First-principles data

Calculations on C16H23N3O5 (P1) with r2SCAN+rVV10 yield an electron occupation of the 2p subshell per carbon atom of 2.7, a centre of gravity of the occupied C 2p states with respect to the top of the valence band of -5.40 eV, an electron occupation of the 1s subshell per hydrogen atom of 0.6, a centre of gravity of the occupied H 1s states with respect to the top of the valence band of -5.75 eV, an electron occupation of the 2p subshell per oxygen atom of 4.5 and a centre of gravity of the occupied O 2p states with respect to the top of the valence band of -4.13 eV. Calculations on La3Ir4Zn4 (Immm) with r2SCAN meta-GGA yield an atomic volume of 19.7 Å3/atom. Calculations on orthorhombic Ca2LaSi4 (No. 71) with r2SCAN meta-GGA yield a maximum ρλ over the transport axes of 34.8 ×10⁻¹⁶ Ω m². Calculations on orthorhombic Sr2Pd4Al3 (No. 64) with r2SCAN meta-GGA yield a width of the hyperbolic frequency range of 0.00 eV and a mean imaginary part of the interband dielectric function from 800 to 2500 nm of 43. Calculations on monoclinic SrAlSbO5 (No. 15) with r2SCAN meta-GGA yield an electron occupation of the 2p subshell per oxygen atom of 5.2 and a centre of gravity of the occupied O 2p states with respect to the top of the valence band of -2.01 eV. With r2SCAN+rVV10 shifted to the HSE06 gap, we obtain for tetragonal RbK2CdBr5 (No. 140) a threshold energy for direct absorption of 1 per micrometer of 4.23 eV, a calculated E_onset − E_g of 0.24 eV, a threshold energy for direct absorption of 10 per micrometer of 4.98 eV, an absorption coefficient at 589 nm from direct transitions of 0.00 per μm and a η_max of an ideal 0.5 μm thick solar cell (direct transitions only) of 0.0 %. Calculations on monoclinic Sc4Sb2PSe (No. 10) with r2SCAN meta-GGA yield a bare Drude plasma energy of 3.53 eV, a lowest bare plasma energy over all polarisations of 3.34 eV, a lowest plasmon energy of 16.71 eV, a solar absorptance α_s (opaque) of 59 %, a light transmittance τ_v of a 10 nm layer of 37 % and a width of the hyperbolic frequency range of 0.00 eV. With r2SCAN meta-GGA, we obtain for tetragonal LaIn (No. 123) a nearest-neighbour bond length d(La–In) of 3.45 Å.